Computed values

* Se2S (P3m1): HSE06 theoretical minimum direct energy gap 0.99 eV
* tetragonal SnCsI$_{3}$ (P4/mbm, tetragonal): r2SCAN hole effective mass in the heaviest direction 0.107 mₑ, splitting between the top two valence bands at the VBM 1.42 eV
* orthorhombic CsI$_{3}$Cl$_{2}$ (Amm2, orthorhombic): HSE06 theoretical minimum direct energy gap 2.64 eV
* rhombohedral Ga$_{2}$In$_{3}$Cl$_{7}$ (R3, rhombohedral): HSE06 theoretical band-gap energy 3.56 eV
* Hg2O (P-3m1): r2SCAN+rVV10 mean atomic volume 16.9 Å3/atom
* triclinic As$_{8}$O$_{11}$ (P1, triclinic): r2SCAN decomposition energy (negative if stable) 44 meV/atom
* BaB2O3F2 (P321): r2SCAN low-frequency dielectric constant 18.5
* rhombohedral Be$_{3}$Ni$_{3}$As$_{2}$ (R-3m, rhombohedral): r2SCAN mean atomic volume 11.2 Å3/atom
* MoPdPt (Imm2): r2SCAN heat of formation -0.26 eV atom⁻¹
* trigonal IrNaP$_{2}$O$_{7}$ (P-31c, trigonal): r2SCAN magnetization M 0.00 μB/atom
* orthorhombic ScYS$_{2}$I$_{2}$ (Pmm2, orthorhombic): vdW-DF-cx magnetization M 0.00 μB/atom
* tetragonal Al$_{2}$Ba$_{2}$CsH$_{11}$ (I4/mmm, tetragonal): r2SCAN highest Γ-point phonon frequency without LO–TO splitting 1770 cm-1, wavenumber of the most intense infrared absorption band 806 cm-1, strength of the most intense infrared absorption line normalised to the summed strength of all lines 34 %, band strength A of the most intense infrared absorption 10178 km/mol per formula unit, ΣI_IR/V (all modes) 124.22 km/mol per Å³
* double perovskite TaDyBa$_{2}$O$_{6}$ (I4/m, tetragonal), temperature: 800: PET-OMat mean linear thermal expansion coefficient from 300 to 800 K by molecular dynamics with a universal interatomic potential 9.4 10⁻⁶/K, axial CTE anisotropy α$_{max}$ − α$_{min}$ (300–800 K, universal MLIP MD) 0.5 10⁻⁶/K
* hexagonal Ni$_{6}$MoTi (P-6m2, hexagonal): phonons alone in PBEsol, at 300 K electron MFP at room temperature 9.2 nm
* tetragonal SnSr$_{2}$GeO$_{6}$ (I4/m, tetragonal): HSE06 magnetization M 0.00 μB/atom
* tetragonal SnBa$_{3}$N (P4/mmm, tetragonal): r2SCAN (remark: the magnetic order is undecided) site magnetic moment (max.) 0.33 μ_B, magnetization 0.06 T, magnitude of the spin polarisation of the Fermi-level density of states 62 %, energy by which FM order is favored over the best competing order 0.2 meV per magnetic atom